DFT-PBE predicts that Fe4N [P-43m] has a density of states within about 0.2 eV of the Fermi level of 1.177 states/eV per atom.
r²SCAN+rVV10 predicts that NbWCrN3 [P3m1] (remark: not the ground state; doubtful) has a density of states within about 0.2 eV of the Fermi level of 0.629 states/eV per atom.
revPBE gives Hf2WMoN4 [C2/m] a density of states within about 0.2 eV of the Fermi level of 0.250 states/eV per atom.
DFT-PBEsol predicts that Sr2NbSnO6 [P4/mmm] (at 2 GPa) has a density of states within about 0.2 eV of the Fermi level of 0.330 states/eV per atom.